Computed values

crystal; space group; system; theory; result
silver indium telluride; I-42d; Al_{In} center, 25% Al-doped; HSE06; "lattice constant a 6.498 Å; lattice constant c 12.64 Å; mean distance from the doped site to its 4 nearest neighbours 2.646 Å; change in volume per atom -2.524 %"
Mn2CoAl; F-43m; In_{Al} center, substituted fraction x = 1/8; r2SCAN; "lattice constant a 5.937 Å; mean distance from the doped site to its 8 nearest neighbours 2.650 Å; change in volume per atom 1.551 %"
Zr2Ta3WC6; P-3m1; -; r2SCAN; "lattice constant a 3.200 Å; lattice constant c 15.67 Å"
Mg13Co; C2/m; -; r2SCAN; "lattice constant a 12.34 Å; lattice constant b 8.711 Å; lattice constant c 5.614 Å"